Simulation summary

Crystal & Space group & Case & Theory & Remark & Result \\
\hline
monoclinic hafnium dioxide & P2₁/c, No. 14 & complex formed by Lu substituting for Hf and Sc substituting for Hf (LuHf–ScHf), most stable geometry for each charge state & r2SCAN meta-GGA & the pair may not be bound; not checked against measurements & lowest eigenvalue of the elastic dipole tensor in charge state -2, with the Fermi level at the VBM (positive for lattice expansion) 4.8 eV; intermediate principal component of the defect elastic dipole in charge state -2, Fermi energy at the valence-band maximum, positive for a defect that expands the host 5.7 eV; P_max(q = -2, EF = E_VBM), largest eigenvalue of the elastic dipole tensor (positive = expansion) 14.3 eV \\
cubic scandium(III) oxide & Ia3̄, No. 206 & complex formed by N substituting for O and a Sc vacancy (NO–VSc), most stable geometry for each charge state & DD-r2SCAN & not checked against measurements & lowest eigenvalue of the elastic dipole tensor in charge state +2, with the Fermi level at the VBM (positive for lattice expansion) 1.3 eV; intermediate principal component of the defect elastic dipole in charge state +2, Fermi energy at the valence-band maximum, positive for a defect that expands the host 5.1 eV; P_max(q = +2, EF = E_VBM), largest eigenvalue of the elastic dipole tensor (positive = expansion) 7.0 eV \\
α-aluminium oxide & - & complex formed by La substituting for Al and Zr substituting for Al (LaAl–ZrAl), most stable geometry for each charge state & DD-r2SCAN & not checked against measurements & lowest eigenvalue of the elastic dipole tensor in charge state +1, with the Fermi level at the VBM (positive for lattice expansion) 40.8 eV; intermediate principal component of the defect elastic dipole in charge state +1, Fermi energy at the valence-band maximum, positive for a defect that expands the host 54.6 eV; P_max(q = +1, EF = E_VBM), largest eigenvalue of the elastic dipole tensor (positive = expansion) 54.6 eV \\
GaAs (gallium(III) arsenide) & - & complex formed by S substituting for As and a Ga vacancy (SAs–VGa), most stable geometry for each charge state & r2SCAN meta-GGA & - & lowest eigenvalue of the elastic dipole tensor in charge state -1, with the Fermi level at the VBM (positive for lattice expansion) -12.3 eV; intermediate principal component of the defect elastic dipole in charge state -1, Fermi energy at the valence-band maximum, positive for a defect that expands the host -6.6 eV; P_max(q = -1, EF = E_VBM), largest eigenvalue of the elastic dipole tensor (positive = expansion) -3.6 eV \\